1. gas-phase reaction Ag(OH) → Ag + OH: a collision-limit estimate on PBE0-D3(BJ) (remark: not checked against measurements) log10 of an upper bound on the high-pressure rate constant in s⁻¹ at 200 °C -8.7, log10 of an upper bound on the high-pressure rate constant in s⁻¹ at 300 °C -4.5, log10 of an upper bound on the high-pressure rate constant in s⁻¹ at 400 °C -1.6
2. the gas-phase reaction Ga(nBu)Cl2 → GaCl2 + nBu: a collision-limit estimate on ωB97M-V//PBE0-D3(BJ) (remark: not checked against measurements) log10 of an upper bound on the high-pressure rate constant in s⁻¹ at 200 °C -13.4, log10 of an upper bound on the high-pressure rate constant in s⁻¹ at 300 °C -7.5, log10 of an upper bound on the high-pressure rate constant in s⁻¹ at 400 °C -3.4
3. the gas-phase reaction HfH4 → HfH3 + H: a collision-limit estimate on CCSD(T)//PBE0-D3(BJ) (remark: not checked against measurements) log10 of an upper bound on the high-pressure rate constant in s⁻¹ at 200 °C -19.7, log10 of an upper bound on the high-pressure rate constant in s⁻¹ at 300 °C -13.2, log10 of an upper bound on the high-pressure rate constant in s⁻¹ at 400 °C -8.7
4. the gas-phase reaction [In(OiPr)]2 → 2 In(OiPr): a collision-limit estimate on ωB97M(2)//PBE0-D3(BJ) (remark: not checked against measurements) log10 of an upper bound on the high-pressure rate constant in s⁻¹ at 200 °C 2.6, log10 of an upper bound on the high-pressure rate constant in s⁻¹ at 300 °C 5.6, log10 of an upper bound on the high-pressure rate constant in s⁻¹ at 400 °C 7.7
5. the gas-phase reaction AlCl2(OiPr) → AlCl2 + OiPr: a collision-limit estimate on ωB97M(2)//PBE0-D3(BJ) (remark: not checked against measurements) log10 of an upper bound on the high-pressure rate constant in s⁻¹ at 200 °C -33.2, log10 of an upper bound on the high-pressure rate constant in s⁻¹ at 300 °C -24.0, log10 of an upper bound on the high-pressure rate constant in s⁻¹ at 400 °C -17.5
6. gas-phase reaction TaF(OH)4 → Ta(OH)4 + F: a collision-limit estimate on ωB97M-V//PBE0-D3(BJ) (remark: not checked against measurements) log10 of an upper bound on the high-pressure rate constant in s⁻¹ at 200 °C -47.5, log10 of an upper bound on the high-pressure rate constant in s⁻¹ at 300 °C -36.0, log10 of an upper bound on the high-pressure rate constant in s⁻¹ at 400 °C -28.0
7. the gas-phase reaction Hf(NMe2)3(O2CH) → Hf(NMe2)3 + O2CH: a collision-limit estimate on r2SCAN-D4//PBE0-D3(BJ) (remark: not checked against measurements; the functionals disagree widely) log10 of an upper bound on the high-pressure rate constant in s⁻¹ at 200 °C -38.5, log10 of an upper bound on the high-pressure rate constant in s⁻¹ at 300 °C -28.4, log10 of an upper bound on the high-pressure rate constant in s⁻¹ at 400 °C -21.3
8. gas-phase reaction SiF3(StBu) → SiF3 + StBu: a collision-limit estimate on r2SCAN-D4//PBE0-D3(BJ) (remark: not checked against measurements) log10 of an upper bound on the high-pressure rate constant in s⁻¹ at 200 °C -22.5, log10 of an upper bound on the high-pressure rate constant in s⁻¹ at 300 °C -15.2, log10 of an upper bound on the high-pressure rate constant in s⁻¹ at 400 °C -10.1
9. gas-phase reaction In(NH2)(NMe2)2 → In(NH2)(NMe2) + NMe2: a collision-limit estimate on ωB97M(2)//PBE0-D3(BJ) (remark: not checked against measurements) log10 of an upper bound on the high-pressure rate constant in s⁻¹ at 200 °C -7.7, log10 of an upper bound on the high-pressure rate constant in s⁻¹ at 300 °C -3.0, log10 of an upper bound on the high-pressure rate constant in s⁻¹ at 400 °C 0.3
10. gas-phase reaction ZrCl(NH2)3 → Zr(NH2)3 + Cl: a collision-limit estimate on CCSD(T)//PBE0-D3(BJ) (remark: not checked against measurements) log10 of an upper bound on the high-pressure rate constant in s⁻¹ at 200 °C -38.9, log10 of an upper bound on the high-pressure rate constant in s⁻¹ at 300 °C -29.2, log10 of an upper bound on the high-pressure rate constant in s⁻¹ at 400 °C -22.4
11. gas-phase reaction HfI4 → HfI3 + I: a collision-limit estimate on PBE0-D3(BJ) (remark: not checked against measurements) log10 of an upper bound on the high-pressure rate constant in s⁻¹ at 200 °C -21.4, log10 of an upper bound on the high-pressure rate constant in s⁻¹ at 300 °C -14.6, log10 of an upper bound on the high-pressure rate constant in s⁻¹ at 400 °C -9.8
12. gas-phase reaction SeBr2 → SeBr + Br: a collision-limit estimate on CCSD(T)//PBE0-D3(BJ) (remark: not checked against measurements) log10 of an upper bound on the high-pressure rate constant in s⁻¹ at 200 °C -5.2, log10 of an upper bound on the high-pressure rate constant in s⁻¹ at 300 °C -1.6, log10 of an upper bound on the high-pressure rate constant in s⁻¹ at 400 °C 1.0
13. gas-phase reaction BaI2 → BaI + I: a collision-limit estimate on ωB97M-V//PBE0-D3(BJ) (remark: not checked against measurements) log10 of an upper bound on the high-pressure rate constant in s⁻¹ at 200 °C -24.6, log10 of an upper bound on the high-pressure rate constant in s⁻¹ at 300 °C -17.6, log10 of an upper bound on the high-pressure rate constant in s⁻¹ at 400 °C -12.7
14. the gas-phase reaction [Sn(OH)2]2 → 2 Sn(OH)2: a collision-limit estimate on CCSD(T)//PBE0-D3(BJ) (remark: not checked against measurements) log10 of an upper bound on the high-pressure rate constant in s⁻¹ at 200 °C 1.5, log10 of an upper bound on the high-pressure rate constant in s⁻¹ at 300 °C 4.5, log10 of an upper bound on the high-pressure rate constant in s⁻¹ at 400 °C 6.5
15. gas-phase reaction InMe2(NH2) → InMe(NH2) + Me: a collision-limit estimate on PBE0-D3(BJ) (remark: not checked against measurements) log10 of an upper bound on the high-pressure rate constant in s⁻¹ at 200 °C -10.1, log10 of an upper bound on the high-pressure rate constant in s⁻¹ at 300 °C -5.1, log10 of an upper bound on the high-pressure rate constant in s⁻¹ at 400 °C -1.5
16. gas-phase reaction SiCl2(NH2)2 → SiCl(NH2)2 + Cl: a collision-limit estimate on ωB97M-V//PBE0-D3(BJ) (remark: not checked against measurements) log10 of an upper bound on the high-pressure rate constant in s⁻¹ at 200 °C -36.6, log10 of an upper bound on the high-pressure rate constant in s⁻¹ at 300 °C -27.2, log10 of an upper bound on the high-pressure rate constant in s⁻¹ at 400 °C -20.6
17. gas-phase reaction GaMe → Ga + Me: a collision-limit estimate on r2SCAN-D4//PBE0-D3(BJ) (remark: not checked against measurements) log10 of an upper bound on the high-pressure rate constant in s⁻¹ at 200 °C -11.1, log10 of an upper bound on the high-pressure rate constant in s⁻¹ at 300 °C -6.4, log10 of an upper bound on the high-pressure rate constant in s⁻¹ at 400 °C -3.1
18. gas-phase reaction SnH2F2 → SnHF2 + H: a collision-limit estimate on r2SCAN-D4//PBE0-D3(BJ) (remark: not checked against measurements) log10 of an upper bound on the high-pressure rate constant in s⁻¹ at 200 °C -15.0, log10 of an upper bound on the high-pressure rate constant in s⁻¹ at 300 °C -9.4, log10 of an upper bound on the high-pressure rate constant in s⁻¹ at 400 °C -5.5
19. gas-phase reaction Pd(CO)3 → Pd(CO)2 + CO: a collision-limit estimate on r2SCAN-D4//PBE0-D3(BJ) (remark: not checked against measurements) log10 of an upper bound on the high-pressure rate constant in s⁻¹ at 200 °C 7.2, log10 of an upper bound on the high-pressure rate constant in s⁻¹ at 300 °C 9.0, log10 of an upper bound on the high-pressure rate constant in s⁻¹ at 400 °C 10.3
20. gas-phase reaction GaH2(OH) → GaH(OH) + H: a collision-limit estimate on ωB97M-V//PBE0-D3(BJ) (remark: not checked against measurements) log10 of an upper bound on the high-pressure rate constant in s⁻¹ at 200 °C -19.7, log10 of an upper bound on the high-pressure rate constant in s⁻¹ at 300 °C -13.4, log10 of an upper bound on the high-pressure rate constant in s⁻¹ at 400 °C -8.9
21. gas-phase reaction WF5I → WF5 + I: a collision-limit estimate on ωB97M(2)//PBE0-D3(BJ) (remark: not checked against measurements) log10 of an upper bound on the high-pressure rate constant in s⁻¹ at 200 °C -1.3, log10 of an upper bound on the high-pressure rate constant in s⁻¹ at 300 °C 1.9, log10 of an upper bound on the high-pressure rate constant in s⁻¹ at 400 °C 4.2
22. the gas-phase reaction Si(CF3)(NMe2)3 → Si(NMe2)3 + CF3: a collision-limit estimate on ωB97M(2)//PBE0-D3(BJ) (remark: not checked against measurements) log10 of an upper bound on the high-pressure rate constant in s⁻¹ at 200 °C -23.9, log10 of an upper bound on the high-pressure rate constant in s⁻¹ at 300 °C -16.3, log10 of an upper bound on the high-pressure rate constant in s⁻¹ at 400 °C -11.0
23. gas-phase reaction LaCp2(vinyl) → LaCp2 + vinyl: a collision-limit estimate on PBE0-D3(BJ) (remark: not checked against measurements) log10 of an upper bound on the high-pressure rate constant in s⁻¹ at 200 °C -16.4, log10 of an upper bound on the high-pressure rate constant in s⁻¹ at 300 °C -10.4, log10 of an upper bound on the high-pressure rate constant in s⁻¹ at 400 °C -6.1
24. gas-phase reaction [Cu(OtBu)]2 → 2 Cu(OtBu): a collision-limit estimate on r2SCAN-D4//PBE0-D3(BJ) (remark: not checked against measurements) log10 of an upper bound on the high-pressure rate constant in s⁻¹ at 200 °C -8.0, log10 of an upper bound on the high-pressure rate constant in s⁻¹ at 300 °C -3.2, log10 of an upper bound on the high-pressure rate constant in s⁻¹ at 400 °C 0.1